| Crystal | System | Functional | Remark | Energy change on moving the solute from a substitutional site in bulk CuAl2 to the segregation site [eV] |
|---|---|---|---|---|
| Co_Cu substitutional defect at the (101) symmetric [010]-tilt grain boundary in θ-CuAl2 | substituting for Cu on the boundary plane, one solute atom per 0.92 nm² | r2SCAN | not checked against measurements; a lower structure of the clean boundary exists | -0.06 |